1. HgCu2SiSeS2Te [Cm], uniaxial [100] strain of -1.5%: GGA-PBEsol V/N 21.5 Å^3/atom
2. GaAl4N5 [R3m], at 8 GPa: GGA-PBEsol V/N 10.3 Å^3/atom
3. PdKRbBrCl3 [Pm]: HSE06 hybrid DFT V/N 33.3 Å^3/atom
4. N2Se3O2 [C2/c]: HSE06+D3(BJ) V/N 18.0 Å^3/atom
5. In2La4CaSrN2 [I4/mmm]: r2SCAN+SOC V/N 26.9 Å^3/atom
6. Cd2SrO3 [Immm]: r2SCAN meta-GGA V/N 14.9 Å^3/atom
7. TiGeSi [C2/c]: optB88-vdW V/N 15.4 Å^3/atom
8. HfWCS [P-6m2]: r2SCAN meta-GGA V/N 13.9 Å^3/atom
9. Ga3InP2As2 [P3m1]: DFT-LDA V/N 22.2 Å^3/atom
10. Ru4Zr3HfSb4 [P-43m]: r2SCAN meta-GGA V/N 20.9 Å^3/atom
11. YTlTe2 [R-3m]: HSE06 hybrid DFT V/N 34.9 Å^3/atom
12. InPS3 [Immm]: SevenNet-l3i5 (machine-learned potential) V/N 26.7 Å^3/atom
13. Ga2Ir2YMg [P-3m1]: HSE06 hybrid DFT V/N 17.5 Å^3/atom
14. NH4At [Imm2], -1% equibiaxial strain in (001): N12 V/N 18.0 Å^3/atom
15. Ag2MnPbTe4 [I-42m]: GGA-PBEsol V/N 31.9 Å^3/atom
16. Ga3PSb2 [P3m1]: GGA-PBEsol V/N 25.6 Å^3/atom